crystal, space group, case, functional, remark, result
Cu1 Ge2 Mn2, P2/c, -, DFT-PBEsol, -, density of electronic states g(E) within roughly 0.4 eV on either side of the Fermi level 0.597 states/eV per atom; spin polarization near EF -9.35 %; largest atomic spin magnetic moment 1.793 μ_B
Au5 Hf1 Zn4, P4/mmm, "Hg at the Zn position (Hg_Zn) (site 1 of 2), 1 of 16 replaced", DFT-r2SCAN, -, density of electronic states g(E) within roughly 0.4 eV on either side of the Fermi level 0.368 states/eV per atom
A15 V3Pd, Pm-3n, "As substituting for Pd, 12.5% As", r²SCAN+SOC, -, density of electronic states g(E) within roughly 0.4 eV on either side of the Fermi level 1.106 states/eV per atom
orthorhombic lanthanum titanium trioxide, -, "Se at the O position (Se_O) (4-fold site), 1 of 24 replaced", DFT-PBEsol, -, density of electronic states g(E) within roughly 0.4 eV on either side of the Fermi level 0.464 states/eV per atom
Cr1 Mo2 N4 Ru1, P3m1, "neutral Cr-on-Mo antisite (Cr_Mo) (site 2 of 2), 32-atom supercell", DFT-HSE06, -, density of electronic states g(E) within roughly 0.4 eV on either side of the Fermi level 0.437 states/eV per atom
As1 C2 Se1 Ti4, P-6m2, "neutral Ti vacancy (V_Ti) (site 2 of 2), 32-atom supercell", DFT-r2SCAN, -, density of electronic states g(E) within roughly 0.4 eV on either side of the Fermi level 0.475 states/eV per atom
TiRh3, Pm-3m, "Lu substituting for Ti, 25% Lu", DFT-HSE06, -, density of electronic states g(E) within roughly 0.4 eV on either side of the Fermi level 0.614 states/eV per atom
C3 Hf2 Nb2, P-1, "neutral C vacancy (V_C) (next to 3 Hf and 3 Nb), 35-atom supercell", DFT-r2SCAN, -, density of electronic states g(E) within roughly 0.4 eV on either side of the Fermi level 0.356 states/eV per atom
CaLa2Cu2Al7, C2/m, -, DFT-r2SCAN, -, density of electronic states g(E) within roughly 0.4 eV on either side of the Fermi level 0.391 states/eV per atom
Mo3 N6 Ti1 Zr2, P312, "S at the N position (S_N), 1 of 18 replaced", r²SCAN+D3(BJ)-ATM, "doubtful: the cells may differ in a second way, such as a distortion that only some of them made, so their differences needn't come from the stated change", density of electronic states g(E) within roughly 0.4 eV on either side of the Fermi level 0.319 states/eV per atom
Ga1 Pd2 Sr1 Zn1, I-4m2, -, WC, -, density of electronic states g(E) within roughly 0.4 eV on either side of the Fermi level 0.441 states/eV per atom
Nb1 S6 Se4 Sn4, P3m1, -, r²SCAN+D3(BJ), -, density of electronic states g(E) within roughly 0.4 eV on either side of the Fermi level 0.172 states/eV per atom